We ran PBEsol ΔSCF on r²SCAN+rVV10 geometries on a surface Rh atom (bonded to 9 Rh, and to N of the adsorbate; 0.1 Å above the adsorbate-free surface's top heavy atom; one of 2 alike) beside the adsorbed product of the step SiMe3* → SiMe2* + Me* (earlier: SiMe3(NMe2) dissociates at its bond to NMe2) on bare Rh(111) (coverage 1.01 per nm²) (remark: its lab check passed, but had no case like this; the product may have lower forms) and found that its core-level Rh 3d5/2 binding energy (from the Fermi level, calibrated to one measured line) is 307.11 eV and its core-level Rh 3d5/2 binding-energy shift (relative to the substrate's own line) is -0.11 eV.